Calculated properties

Calculations on the (001) surface of YInN2 (I41/amd) (4.6 Å film) with LDA (remark: doubtful: it includes the strain energy of another functional's geometry) yield a specific surface energy of 1.20 J/m2.